{"formula": "trigonal ordered CdSe0.5Te0.5", "sg": "P3m1", "xc": "rSCAN", "remark": "doubtful: it includes the strain energy of another functional's geometry", "ΔE relative to Pmn21 [meV per atom]": 10.02}